First-principles data

compound  space group  theory  remark  formation energy [eV/atom]
Fe₅Ag₃PtNi  Pmm2  GAM  doubtful: it includes the strain energy of another functional's geometry  0.28
LiCdTi₂Al₂Ga₂  Fmm2  DFT (r2SCAN)  -  -0.31
Ba2Ga2SnGeSb6  Pm  DFT (PBEsol)  -  -0.31
Ti₃IrCo₂  P4/mmm  hybrid DFT (HSE06)  doubtful: it includes the strain energy of another functional's geometry  -0.71